DFT results

* adsorbed AlFI3 on Al/Rh-terminated RhAl(110): rev-vdW-DF2 (remark: an adsorbate has partly split; some starts fell apart, so it may be short-lived) longest Al-I bond length within the adsorbate 3.23 Å
* Al(MeCp)I2 adsorbed on Al/Sc-terminated Al3Sc(111): rev-vdW-DF2 longest Al-I bond length within the adsorbate 2.78 Å